Computed values

* substitutional Ni at a site 2.5 Å below the Cu(110) surface: rev-vdW-DF2 (remark: this method missed its lab check on pure metals) substitution energy relative to bulk Cu and ferromagnetic bulk Ni 0.03 eV, segregation energy ΔE_seg referenced to a like site 3.7 Å beneath the surface (negative values favour this site) 0.08 eV
* substitutional Br at a site 4.6 Å below the W(100) surface: BEEF-vdW on rescaled rev-vdW-DF2 geometries (remark: the same calculation in rev-vdW-DF2 missed its lab check on pure metals; run without spin, though it may be magnetic) E_f(Br_W) vs. HBr(g) − 0.5 H2(g) and solid W 5.71 eV
* Ge in place of one Al atom 5.8 Å below the Al-terminated RuAl(100) surface: RPBE on rescaled rev-vdW-DF2 geometries (remark: the same calculation in rev-vdW-DF2 missed its lab check on pure metals) Ge_Al defect formation energy with chemical potentials from solid Ge and solid Al 0.56 eV
* one iridium atom incorporated on the molybdenum sublattice of tetragonal MoSi2 at 3.1 Å below the silicon-terminated (112) face: RPBE on rescaled rev-vdW-DF2 geometries (remark: the same calculation in rev-vdW-DF2 missed its lab check on pure metals) Ir_Mo defect formation energy with chemical potentials from solid Ir and solid Mo 0.20 eV, segregation energy ΔE_seg referenced to a like site 5.0 Å beneath the surface (negative values favour this site) -0.23 eV
* Si substituting for one Ta atom at a depth of 0.8 Å in Si-terminated TaSi2(10-12), Si shifts off the site during geometry optimization: RPBE on rescaled rev-vdW-DF2 geometries (remark: the same calculation in rev-vdW-DF2 missed its lab check on pure metals) Si_Ta defect formation energy with chemical potentials from solid Si and solid Ta 2.48 eV, segregation energy ΔE_seg referenced to a like site 4.2 Å beneath the surface (negative values favour this site) -1.42 eV
* Mg in place of one Si atom 4.4 Å below the Si-terminated C54-TiSi2(111) surface, axes a < b < c: r²SCAN+rVV10 on rescaled rev-vdW-DF2 geometries (remark: the same calculation in rev-vdW-DF2 missed its lab check on pure metals; the clean surface is partly reconstructed) Mg_Si defect formation energy with chemical potentials from solid Mg and solid Si 1.38 eV
* Mo-doped stepped Ru(10-15) (one dopant atom on the Ru site 0.8 Å below the surface): rev-vdW-DF2 (remark: this method missed its lab check on pure metals) Mo_Ru defect formation energy with chemical potentials from solid Mo and solid Ru -0.39 eV, segregation energy ΔE_seg referenced to a like site 3.9 Å beneath the surface (negative values favour this site) -0.03 eV
* As_Al in the surface plane of γ-TiAl(110) (Al termination), Miller indices refer to the four-atom cell: RPBE on rescaled rev-vdW-DF2 geometries (remark: the same calculation in rev-vdW-DF2 missed its lab check on pure metals) ΔE for host + AsH3(g) → host with As in place of one Al + 3/2 H2(g) + Al(s) -1.49 eV, segregation energy ΔE_seg referenced to a like site 5.5 Å beneath the surface (negative values favour this site) -0.99 eV
* substitutional Rh at the Ni site 3.8 Å below the Si-terminated NiSi2(111) surface: r²SCAN+rVV10 on rescaled rev-vdW-DF2 geometries (remark: the same calculation in rev-vdW-DF2 missed its lab check on pure metals) energy to replace one nickel atom with rhodium, using solid rhodium and ferromagnetic solid nickel as reservoirs -0.62 eV
* Ru substituted at the Zr position in non-crystalline Ni50Zr50, site average: RPBE on r²SCAN geometries (remark: not checked against measurements; a learned potential made the glass; only 2 sites gave a value) E_f of the substitutional defect relative to bulk Ru and bulk Zr 0.09 eV
* substitutional N at the Sc site 0.2 Å below the Al/Sc-terminated Al3Sc(111) surface, N shifts off the site during geometry optimization: BEEF-vdW on rescaled rev-vdW-DF2 geometries (remark: the same calculation in rev-vdW-DF2 missed its lab check on pure metals; run without spin, though it may be magnetic; metastable, as a structure with a displaced host atom lies lower) ΔE for host + NH3(g) → host with N in place of one Sc + 3/2 H2(g) + Sc(s) 2.16 eV, segregation energy ΔE_seg referenced to a like site 4.9 Å beneath the surface (negative values favour this site) -0.40 eV
* one fluorine atom incorporated on the tungsten sublattice of tetragonal WSi2 at 3.1 Å below the silicon-terminated (112) face, F shifts off the site during geometry optimization: rev-vdW-DF2 (remark: this method missed its lab check on pure metals) E_f(F_W) vs. HF(g) − 0.5 H2(g) and solid W 2.88 eV, segregation energy ΔE_seg referenced to a like site 5.1 Å beneath the surface (negative values favour this site) -0.68 eV
* substitutional B at a site 1.2 Å below the Rh(110) surface, B shifts off the site during geometry optimization: BEEF-vdW on rescaled rev-vdW-DF2 geometries (remark: the same calculation in rev-vdW-DF2 missed its lab check on pure metals) ΔE for host + BH3(g) → host with B in place of one Rh + 3/2 H2(g) + Rh(s) -0.73 eV, segregation energy ΔE_seg referenced to a like site 5.2 Å beneath the surface (negative values favour this site) -0.78 eV
* substitutional C at the Zr site 4.3 Å below the Si-terminated ZrSi2(021) surface, axes c < a < b, C relaxes off the site: RPBE on rescaled rev-vdW-DF2 geometries (remark: the same calculation in rev-vdW-DF2 missed its lab check on pure metals) energy cost of replacing one zirconium atom by carbon, relative to gaseous CH4 less 2 H2 and to solid zirconium 6.21 eV, segregation energy ΔE_seg referenced to a like site 4.6 Å beneath the surface (negative values favour this site) -0.43 eV
* substitutional Pt on one Si site 4.5 Å below the Si-terminated IrSi(011) surface, axes chosen so that b < a < c: rev-vdW-DF2 (remark: this method missed its lab check on pure metals; a whole plane shifted sideways, so it may depend on the slab's size) Pt_Si defect formation energy with chemical potentials from solid Pt and solid Si 2.95 eV
* Zn-doped stepped Ir(211) (one dopant atom on the Ir site 0.7 Å below the surface): rev-vdW-DF2 (remark: this method missed its lab check on pure metals) Zn_Ir defect formation energy with chemical potentials from solid Zn and solid Ir -0.90 eV, segregation energy ΔE_seg referenced to a like site 4.6 Å beneath the surface (negative values favour this site) -1.02 eV
* substitutional Cu at the Ni site 2.1 Å below the Al/Ni-terminated NiAl(110) surface: r²SCAN+rVV10 on rescaled rev-vdW-DF2 geometries (remark: the same calculation in rev-vdW-DF2 missed its lab check on pure metals) energy to replace one nickel atom with copper, using solid copper and ferromagnetic solid nickel as reservoirs 0.76 eV, segregation energy ΔE_seg referenced to a like site 4.2 Å beneath the surface (negative values favour this site) -0.07 eV
* substitutional O at the Ti site 4.0 Å below the Al-terminated Al3Ti(110) surface, O shifts off the site during geometry optimization: RPBE on rescaled rev-vdW-DF2 geometries (remark: the same calculation in rev-vdW-DF2 missed its lab check on pure metals) substitution energy of O for Ti (O referenced to gas-phase H2O minus H2, Ti to solid Ti) 1.73 eV
* Ga in place of one Co atom 3.0 Å below the Co/Si-terminated CoSi(100) surface: RPBE on rescaled rev-vdW-DF2 geometries (remark: the same calculation in rev-vdW-DF2 missed its lab check on pure metals; the clean slab may be magnetic; metastable, as a structure with a displaced host atom lies lower) substitutional formation energy E_f (μ_Ga from gaseous GaH3 minus 3/2 H2, μ_Co from ferromagnetic solid Co) 0.89 eV
* substitutional Sb at the Nb site 4.1 Å below the Si-terminated NbSi2(10-12) surface: r²SCAN+rVV10 on rescaled rev-vdW-DF2 geometries (remark: the same calculation in rev-vdW-DF2 missed its lab check on pure metals; metastable, as a structure with a displaced host atom lies lower) ΔE for host + SbH3(g) → host with Sb in place of one Nb + 3/2 H2(g) + Nb(s) 4.09 eV
* substitutional Sc on one Si site 4.5 Å below the Si-terminated CoSi2(111) surface: BEEF-vdW on rescaled rev-vdW-DF2 geometries (remark: the same calculation in rev-vdW-DF2 missed its lab check on pure metals; the thin clean slab is slightly more stable with its upper planes slid) Sc_Si defect formation energy with chemical potentials from solid Sc and solid Si 0.36 eV, segregation energy ΔE_seg referenced to a like site 6.1 Å beneath the surface (negative values favour this site) 0.01 eV
* single Rh-for-Ni substitution 4.0 Å under the mixed Ni–Si termination of NiSi(111), axes chosen so that b < a < c: r²SCAN+rVV10 on rescaled rev-vdW-DF2 geometries (remark: the same calculation in rev-vdW-DF2 missed its lab check on pure metals) energy to replace one nickel atom with rhodium, using solid rhodium and ferromagnetic solid nickel as reservoirs -0.52 eV
* Mg-doped stepped Mo(321) (one dopant atom on the Mo site 0.7 Å below the surface): BEEF-vdW on rescaled rev-vdW-DF2 geometries (remark: the same calculation in rev-vdW-DF2 missed its lab check on pure metals) Mg_Mo defect formation energy with chemical potentials from solid Mg and solid Mo -0.37 eV, segregation energy ΔE_seg referenced to a like site 4.0 Å beneath the surface (negative values favour this site) -1.15 eV
* Cu in place of one Si atom 0.6 Å below the Ni-terminated δ-Ni2Si(100) surface, axes b < a < c: RPBE on rescaled rev-vdW-DF2 geometries (remark: the same calculation in rev-vdW-DF2 missed its lab check on pure metals; the clean slab may be magnetic) Cu_Si defect formation energy with chemical potentials from solid Cu and solid Si 1.91 eV